First-principles data

[r2SCAN] SrPdAs [#194], (0001) surface plane: surface energy = 1.11 J/m2
[r2SCAN+rVV10] Ba4VN4 [P-1], (011) surface: surface energy = 0.48 J/m2
[r2SCAN] Ta3Ni7 [#2], (11-1) surface plane, non-spin-polarized: surface energy = 2.84 J/m2
[r2SCAN] Sc3Zr2Si3 [#193], (10-12) surface plane: surface energy = 1.54 J/m2